Computed values

Compound & Symmetry & Case & Method & Result \\
\hline
Ge1 O4 Si1 & P$\bar{3}$m1 & - & GGA-PBE & theoretical bandgap energy 3.84 eV \\
Hf1 Mn1 O6 Sr2 & P4/mmm & started as Pmmm & GGA-PBEsol & mass per unit volume 6.682 g/cm³; ⟨d$_{NN}$⟩ 2.093 angstrom; a-axis lattice constant 4.005 angstrom; cell length c 7.820 angstrom; shortest interatomic distance involving Mn 1.837 angstrom \\
Al3 As2 In1 P2 & Pmm2 & +1.6% uniaxial strain along [100] & GGA-PBE & V/N 23.6 Å³ per atom \\
Ge1 N4 Si2 & Pm & +0.8% biaxial strain in the (001) plane & GGA-PBE & d$_{max}$ from Si to its first coordination shell 1.794 angstrom; out-of-plane strain normal to (001) -0.603 % \\
Co1 Ge2 Mn2 Rh1 & P$\bar{6}$m2 & - & GGA-PBEsol & mass per unit volume 9.109 g/cm³; ⟨d$_{NN}$⟩ 2.419 angstrom; a-axis lattice constant 4.132 angstrom; cell length c 5.140 angstrom; average distance from the Rh site to its 11 nearest neighbors 2.607 angstrom \\
RuIrNi & I4mm & - & PET-OMat-S (machine-learned potential) & minimum optical phonon frequency ω$_{min}$ at the Γ point (imaginary modes negative) 152.8 cm-1 \\
C5 Ta2 Ti1 V2 & I4/mmm & - & SevenNet-l3i5 (machine-learned potential) & minimum optical phonon frequency ω$_{min}$ at the Γ point (imaginary modes negative) 95.48 cm-1 \\
Co2OTe & P21/m & - & PBE+U & magnetic moment 0.00 μ_B/atom \\